Crystal; Space group; Theory; Remark; Result
Sr2BiSbO6; R-3; r2SCAN; -; "hole conductivity effective mass (directional harmonic mean) 1.058 mₑ; highest zone-center phonon frequency of the computed cell 683.7 cm⁻¹"
Sc2In2YN5; R3m; TASK; -; hole conductivity effective mass (directional harmonic mean) 0.434 mₑ
HgMg4S5; I-4m2; rev-vdW-DF2; -; hole conductivity effective mass (directional harmonic mean) 0.704 mₑ
MgHg4Te5; R3m; HSE06; doubtful: the gap is so narrow that the bands may be inverted; hole conductivity effective mass (directional harmonic mean) 0.072 mₑ